DFT results

At the r2SCAN meta-GGA level, Si on P's site at the In core of the 30° Shockley partial in cubic indium phosphide InP (F-43m) (Burgers vector 1/6⟨112⟩, line along ⟨110⟩, glide plane (111), core structure: glide set, with its core atoms paired along the line, one defect per 16.7 Å of line) shows a nearest-neighbour distance of Si in the bulk, charge state -1 of 2.53 Å and a q_Löwdin(Si), bulk, defect charge -1 of -0.29 e.